Ir4NiY5 in P4/mmm
functional: DFT (r2SCAN)
D(EF) with spin-orbit interaction: 0.44 per eV per atom
spin-orbit-corrected cohesive energy E_coh: 5.79 eV per atom